First-principles data

* Sc2Zr3Sn3B (P63/mcm): r2SCAN meta-GGA incompressibility 100 GPa